Calculated properties

B- and P-doped silica glass with B:P:Si = 3:2:14 (simulated as Si₂₈B₆P₄O₇₅), one NH3 molecule, at rest in the lowest-energy site of one cell, centered 2.27 Å from the nearest atom of the pristine glass, shortest contact N–B 1.67 Å by r2SCAN+rVV10 (remark: the glass is a bond-switching model) → net charge of the molecule from Bader analysis 0.07 e, internuclear distance of the longest bond in the molecule 1.025 Å, maximum atomic displacement of the glass 0.53 Å, host strain energy 1.43 eV
wurtzite cadmium selenide, Mgᵢ defect, μi = μi(pure element) for every species by HSE (remark: a lower state may be missing; not checked against measurements) → formation energy (EF = Eg/2) -0.86 eV, equilibrium charge state for a mid-gap Fermi level 2 e, charge-state +2 formation energy (EF at the VB maximum) -2.44 eV
the reaction CH3C(CH3)OH* → CH3C(CH2)OH* + H* on Mo(110) by harmonic transition-state theory on optB88-vdW//rev-vdW-DF2 (remark: the same calculation in rev-vdW-DF2 missed its lab check on barriers) → log10 of the forward rate constant in s⁻¹ at 200 °C 9.5, log10 of the forward rate constant in s⁻¹ at 300 °C 10.1, log10 of the forward rate constant in s⁻¹ at 400 °C 10.6, log10 of the reverse rate coefficient in s⁻¹ per surface site at 300 °C, for unit coverages of the reacting species 3.0
low-density non-crystalline InGaZnO₄ (mass density 5.24 g/cm³), O atom (bonded to 2 Ga at 1.76 to 1.79 Å), pristine, quenched model 3 by LAK on r2SCAN geometries (remark: such values missed their lab check; a learned potential made the glass) → C_Q (e²qQ/h) of ¹⁷O -4.95 MHz
uncharged 180° domain wall in an SnS-type monolayer of SnS, at +4% strain along the armchair axis with the other axis held, started between two rows, two walls per 10 cells by GGA-PBEsol (remark: not checked against measurements; the wall may be at a saddle, and functionals differ widely) → DW energy EDW (negative if the striped state is preferred) 23.75 meV/Å, wall width (from the steepest gradient between rows) 8.3 Å, ratio of the peak polar displacement between domain walls to that of the monodomain layer 0.96
SiGe (F-43m) with P replacing 3.12% of the Si atoms (7.3×10²⁰ cm⁻³), ordered alloy, neutral dopants in a periodic supercell, undoped r2SCAN lattice parameters, without SOC by HSE06 on r2SCAN geometries (remark: not checked against measurements) → electron Fermi energy (EF − Ec) from the unperturbed host band structure at the same carrier concentration 0.242 eV, g(EF) of the undoped host in the rigid-band model at equal electron concentration 4.8e+21 per eV per cm³
gas-phase electron–CoCl(CO)₂ collision process yielding the Co(CO)₂⁺ fragment ion, a neutral Cl atom and 2 free electrons by CCSD(T)//ωB97X-D3(BJ) (remark: not checked against measurements) → thermochemical threshold at 0 K 10.81 eV
indium-doped Hf₀.₅Zr₀.₅O₂ in the polar Pca2_1 phase, In on 12.5% of cation sites with compensating V_O on 3.12% of O sites, fully relaxed, one Hf₁₄Zr₁₄In₄O₆₂ SQS, uniform shift-across (SA) switching path through Pbcm, O passing through the cation planes by r2SCAN+rVV10 → V/N_cation at the transition state 33.35 Å3, theoretical band-gap energy (at the transition state) 3.2 eV
cleavage of fluorine from surface-bound MoF₃, with MoF₂ and F both staying adsorbed, on Mo₅Si₃(110) terminated by silicon by r2SCAN+rVV10//rev-vdW-DF2 (remark: this method puts whole depositions too far uphill) → surface reaction energy ΔE, each adsorbate in its own cell -0.32 eV
Be-substituted wurtzite ZnO (4.17% cation-site substitution), stress-free, one Zn₄₆Be₂O₄₈ SQS, homogeneous ferroelectric reversal along the path through the layered-hexagonal nonpolar reference by r²SCAN (remark: the same calculation in r2SCAN+rVV10 missed its lab check; real films switch at far lower fields) → intrinsic coercive field for forward switching, from the steepest slope of the energy path 21.5 MV/cm, intrinsic Ec from the steepest slope of the path (backward) 21.5 MV/cm
gaseous Ni(CO)2(N2), name: dicarbonyl(dinitrogen)nickel by binary-encounter-Bethe (BEB) theory on Hartree-Fock orbitals with an ωB97M-V threshold (remark: not checked against measurements; its ionization threshold is unsure; Hartree-Fock's electronic state may differ from DFT's) → 50 eV total electron ionisation (EI) cross-section 8.87 Å², 70 eV total electron ionisation (EI) cross-section 10.3 Å², 100 eV total electron ionisation (EI) cross-section 10.9 Å², 200 eV total electron ionisation (EI) cross-section 9.99 Å², 500 eV total electron ionisation (EI) cross-section 6.71 Å², 1000 eV total electron ionisation (EI) cross-section 4.33 Å²
loss of one F atom from adsorbed AlClF to the Al/Rh-terminated RhAl(110) surface, leaving AlCl* and F* by optB88-vdW//rev-vdW-DF2 (remark: this method puts whole depositions too far uphill) → surface reaction energy ΔE, each adsorbate in its own cell 0.66 eV
a free-standing (-111) film of 5 cation layers cut from monoclinic (P21/c) HfO2, with 1 × (3 O replaced by 2 N) on each face per 44 Å² cell by one-shot HSE06 on r2SCAN+rVV10 orbitals and geometries (remark: not checked against measurements; the k-mesh can miss a band edge) → ionisation energy I (mean of top and bottom faces) 6.39 eV, mean electron affinity of the two faces 2.00 eV, theoretical band-gap energy (counting any surface states) 4.4 eV
clean Ru(0001) surface, C atom (in C10H9Ru; bonded to 2 C and Ru, and to 3 Ru of the surface) of the adsorbed product of the step RuCp2 → C10H9Ru* + H* (RuCp2 dissociates at a C-H bond of a ring), adsorbed at a surface density of 0.99 × 10¹⁴ per cm² by r2SCAN ΔSCF on r2SCAN+rVV10 geometries (remark: its lab check passed, but had no case like this; the product may have lower forms) → Fermi-referenced C 1s XPS binding energy calibrated to a single measured peak 284.59 eV
TiN(001)/P4mm-PbTiO₃(001)/TiN(001) capacitor under short-circuit boundary conditions, 17 cation planes thick, ending in TiO2, rock-salt TiN strained to fit the film, abrupt single-domain model by r2SCAN+rVV10 (remark: not checked against measurements; the electrode is strained by up to 8.1%; sensitive to the k-mesh; carriers spilled into the film in r2SCAN+rVV10, so barriers and fields reflect a pinned band edge, not the interface) → out-of-plane electric field in the film (negative when opposite to the polarization) -1.2 MV/cm
the reaction TiCpCl2* → TiCpCl* + Cl* on Al-terminated γ-TiAl(110) by rev-vdW-DF2 → dTS(Ti-Cl), breaking bond 3.20 Å, ν_imag of the transition state (magnitude, slab frozen) 87 1/cm, Q_ads^TS (Bader, net) -0.95 e, ZPE(TS) − ZPE(reactant state) -0.02 eV
α-quartz SiO2 (space group P3221), Hf on Si's site next to a vacancy of O, net spin 0 μB at charge +2 and 1 μB at charge +1, in a metastable form at charge +1 by r²SCAN (remark: it has rearranged away from the named sites; one charge is never the lowest (negative U); an unsure charge correction; one vibration describes it poorly; from an extrapolated curve; such barriers missed their lab check, and real ones can be far lower) → Marcus barrier height for electron trapping at the defect with charge +2 0.17 eV, Marcus barrier for hole capture in charge state +1 0.56 eV
rutile TiO2, (111) film at +2% biaxial strain, space group C2/c, the ideal rutile cell's axes a ≤ b by LDA (remark: not checked against measurements; functionals give different space groups; undoped rutile TiO2 comes out much too soft) → formal-charge ionic polarization 0.0 μC cm⁻²
a single Ru adatom on W(110) with Ir in a quarter of its top layer by r2SCAN+rVV10 (remark: this method missed its lab check on metal adatoms; the added element's arrangement is assumed) → energy of adsorption from the free atom (negative for stable adsorption) -6.479 eV
rutile TiO2, (101) film clamped to the lattice of WO2, space group P1, the ideal rutile cell's axes by GGA-PBEsol (remark: not checked against measurements; undoped rutile TiO2 comes out much too soft) → average polar displacement of Ti along a 0.001 Å, mean Ti polar displacement along the b axis 0.001 Å, average Ti polar off-centering along c 0.003 Å, formal-charge ionic polarization 0.7 μC cm⁻²
bare Co(0001) surface, ordered monolayer of the phosphonic acid C8H19O3P (R-PO(OH)2 → RPO3H* + ½ H2, R = octyl), surface density 3.17 molecules per nm², 1 in each cell by BEEF-vdW on rev-vdW-DF2 geometries (remark: not checked against measurements; uncertain by about 0.2 μB) → Δμ_spin of the ferromagnetic slab (coated − uncoated) 0.1 μB per molecule
a 5-atom Al cluster on bare β-Si3N4(0001), lowest flat-lying form by r2SCAN+rVV10 (remark: the surface is metastable, as it has a lower form) → shortest Al-Al internuclear distance in the cluster 2.64 Å, min. distance to a surface nitrogen atom 1.82 Å, cluster charge by Bader (QTAIM) partitioning 6.45 e, net spin magnetisation of the cluster by Hirshfeld partitioning 0.6 Bohr magnetons, adhesion energy relative to the free cluster frozen in its supported geometry (positive = bound) 15.76 eV
the gas-phase dissociation IrCp(C2H4) → IrCp + C2H4 by ωB97M-V//ωB97X-D3(BJ) (remark: not checked against measurements) → dissociation energy at 0 K 2.84 eV
gas-phase dissociative ionization e⁻ + TaCl4(dmp) → TaCl3(dmp)⁺ + Cl + 2 e⁻, dmp: 3-dimethylaminopropyl by ωB97M-V//ωB97X-D3(BJ) (remark: not checked against measurements) → thermochemical threshold at 0 K 9.89 eV